Computed values

Task: estimate the optB88-vdW result for Pd12Ag3Sn in P4/mmm, no. 123.
Answer: density of states within about 0.4 eV of the Fermi energy 0.885 states/eV per atom

Task: estimate the HSE result for Fe2NiB in I-4, no. 82 (+1% [001] uniaxial strain).
Answer: density of states within about 0.4 eV of the Fermi energy 0.326 states/eV per atom, spin polarisation in the vicinity of the Fermi level -38.36 % and largest local spin magnetic moment μ_spin 3.136 μB

Task: estimate the LDA result for Zr2WTiTe8 in C2/m, no. 12 ((100) in-plane biaxial strain of -3%).
Answer: density of states within about 0.4 eV of the Fermi energy 0.568 states/eV per atom

Task: estimate the optB88-vdW result for SrPtAl2 in P21/m, no. 11 (fixed SrFeAl2 cell).
Answer: density of states within about 0.4 eV of the Fermi energy 0.476 states/eV per atom

Q: What does HSEsol give for Ti3Te4 in P63/m, no. 176 (fixed Sb3Te4 cell) (remark: doubtful: a control may not isolate what it is meant to, or may not be quite as described)?
A: The density of states within about 0.4 eV of the Fermi energy is 0.666 states/eV per atom.

Q: What does MS-B86bl give for GeSi3C3 in R3m (at 5 GPa)?
A: The density of states within about 0.4 eV of the Fermi energy is 0.180 states/eV per atom.

Task: estimate the rev-vdW-DF2 result for Ti2NbMoS8 in Pmm2, no. 25 (+2% [100] uniaxial strain).
Answer: density of states within about 0.4 eV of the Fermi energy 0.512 states/eV per atom, E_strain 3.164 meV atom⁻¹ and axial stress under uniaxial loading (tensile positive) 2.913 GPa

Task: estimate the MN12-SX result for Nb2MoReSe8 in P3m1, no. 156 ((0001) in-plane biaxial strain of -2%).
Answer: density of states within about 0.4 eV of the Fermi energy 0.405 states/eV per atom

Q: What does vdW-DF-cx give for CaCdCu4O6 in Pmm2, no. 25 ((001) in-plane biaxial strain of -0.5%)?
A: The density of states within about 0.4 eV of the Fermi energy is 0.289 states/eV per atom.

Q: What does HSE give for La2Lu2SiGeO in I4mm, no. 107?
A: The density of states within about 0.4 eV of the Fermi energy is 0.595 states/eV per atom.

Q: What does GGA-PBEsol give for InSnBi in Pnma, no. 62?
A: The density of states within about 0.4 eV of the Fermi energy is 0.483 states/eV per atom.

Q: What does GFN1-xTB (tight binding) give for NbMo3S2Se6 in P3m1, no. 156 (remark: doubtful: it relaxed to a cell whose proportions differ from the given one's by over 8%)?
A: The density of states within about 0.4 eV of the Fermi energy is 0.277 states/eV per atom.